First-principles data

When the point defect Al(Ti) in pre-perovskite PbTiO3 is calculated with r2SCAN with HSE06 band edges (remark: further charges may be stable), the transition level above valence band (0/-1) is 0.84 eV and the transition level below conduction band (0/-1) is 2.67 eV.
We ran r2SCAN with HSE06 band edges on the point defect Te(Zn) in cubic Ca3Zn3Te2O12 (Ia-3d) (remark: further charges may be stable) and found that its transition level above valence band (+4/+2) is 0.88 eV, its transition level below conduction band (+4/+2) is 3.35 eV, its transition level above valence band (+2/+1) is 2.96 eV, its transition level below conduction band (+2/+1) is 1.27 eV, its transition level above valence band (+1/0) is 3.45 eV and its transition level below conduction band (+1/0) is 0.78 eV.
We ran r2SCAN with HSE06 band edges on the point defect Si(i) in tetragonal Ag4SiO4 (P4_2/n) (remark: further charges may be stable) and found that its transition level above valence band (+4/+3) is 0.33 eV, its transition level below conduction band (+4/+3) is 1.52 eV, its transition level above valence band (+3/+2) is 0.54 eV and its transition level below conduction band (+3/+2) is 1.31 eV.
We ran DFT-HSE06 on the point defect Ce(Ga) in triclinic ordered Ga1.5Al0.5O3 (P-1) (Wyck. 2i, x/a = 0.08, y/b = 0.32, z/c = 0.19) and found that its transition level above valence band (+1/0) is 3.15 eV and its transition level below conduction band (+1/0) is 1.48 eV.
We ran r2SCAN with HSE06 band edges on interstitial Zr in K2Zr(BO3)2 (R-3m) (remark: further charges may be stable) and found that its transition level above valence band (+1/0) is 4.78 eV and its transition level below conduction band (+1/0) is 0.52 eV.
When the point defect Er(Cd) in monoclinic Cd3Te2Se (Cc) (4a position with (x, y, z) = (0, 0.08, 0)) is calculated with r2SCAN+rVV10 with HSE06 band edges (remark: 4f levels left out), the transition level above valence band (+1/0) is 1.46 eV and the transition level below conduction band (+1/0) is 0.01 eV.
When the point defect Gd(C) in 3C-SiC (F-43m) is calculated with r2SCAN with HSE06 band edges (remark: further charges may be stable; 4f levels left out), the transition level above valence band (+3/+2) is 1.12 eV, the transition level below conduction band (+3/+2) is 1.11 eV, the transition level above valence band (+2/+1) is 1.74 eV, the transition level below conduction band (+2/+1) is 0.49 eV, the transition level above valence band (+1/0) is 1.91 eV and the transition level below conduction band (+1/0) is 0.32 eV.
When the point defect Zr(La) in ZrCuSiAs-type LaZnAsO is calculated with r2SCAN with HSE06 band edges, the transition level above valence band (+1/0) is 1.30 eV and the transition level below conduction band (+1/0) is 0.01 eV.
When a vanadium dopant on a Zn site in tetragonal ordered ZnSe0.5S0.5 (P-4m2) is calculated with DFT-HSE06, the transition level above valence band (+1/0) is 1.39 eV and the transition level below conduction band (+1/0) is 1.37 eV.
When interstitial H in CaMgSe2 (R-3m) is calculated with r2SCAN with HSE06 band edges, the transition level above valence band (+1/-1) is 1.67 eV and the transition level below conduction band (+1/-1) is 1.69 eV.
We ran DFT-HSE06 on the point defect V(O) in 2H-YCuO2 (P6_3/mmc) and found that its transition level above valence band (+2/+1) is 0.87 eV, its transition level below conduction band (+2/+1) is 3.08 eV, its transition level above valence band (+1/0) is 1.22 eV and its transition level below conduction band (+1/0) is 2.73 eV.
We ran r2SCAN+rVV10 with HSE06 band edges on the point defect Fe(i) in rock-salt PbS (remark: further charges may be stable) and found that its transition level above valence band (+3/+2) is 0.14 eV, its transition level below conduction band (+3/+2) is 0.67 eV, its transition level above valence band (+2/+1) is 0.71 eV and its transition level below conduction band (+2/+1) is 0.09 eV.
We ran DFT-HSE06 on As vacancy in In3AsSe6 (P-1) and found that its transition level above valence band (+1/-1) is 0.79 eV, its transition level below conduction band (+1/-1) is 0.62 eV, its transition level above valence band (-1/-3) is 1.02 eV and its transition level below conduction band (-1/-3) is 0.39 eV.
When the point defect V(O) in hexagonal BiTa7O19 (P-6c2) (Wyckoff site 4h, x = 1/3, y = 2/3, z = 0.17) is calculated with r2SCAN with HSE06 band edges (remark: further charges may be stable), the transition level above valence band (+2/+1) is 3.13 eV, the transition level below conduction band (+2/+1) is 1.29 eV, the transition level above valence band (+1/0) is 3.22 eV and the transition level below conduction band (+1/0) is 1.20 eV.
When the point defect Cd(i) in tetragonal ordered Mg0.5Cd0.5Te (I-42d) is calculated with DFT-HSE06 (remark: further charges may be stable), the transition level above valence band (+2/+1) is 1.55 eV, the transition level below conduction band (+2/+1) is 0.90 eV, the transition level above valence band (+1/0) is 1.68 eV and the transition level below conduction band (+1/0) is 0.77 eV.
When the point defect C(Sb) in tetragonal Ga2AlSb3 (I-4m2) (Wyckoff 4f, x = 0, y = 0.5, z = 0.58) is calculated with DFT-HSE06, the transition level above valence band (0/-1) is 0.02 eV and the transition level below conduction band (0/-1) is 1.16 eV.